formula  symmetry  theory  calculated maximum gap around the Fermi energy [eV]  calculated energy gap between occupied and unoccupied states [eV]
ScAgSnS4  Imma, No. 74  HSE06 hybrid DFT  0.941  0.941